α-cristobalite SiO2(101) surface with 4.9 single silanol groups per nm², C atom (in C9H22N3, which has no bond to the surface; bonded to 3 H and N; one of 2 alike) of reacted N,N'-diisopropyl-N'',N''-dimethylguanidine (turned into C9H22N3 (with H from the slab, with no bond to the surface)), coverage = 0.61/nm2 | HSE06 ΔSCF on r²SCAN+rVV10 geometries (remark: not checked against measurements; other products may be lower) | core-level C 1s binding-energy shift (relative to C bonded to 3 H and N in gaseous Hguan) 0.42 eV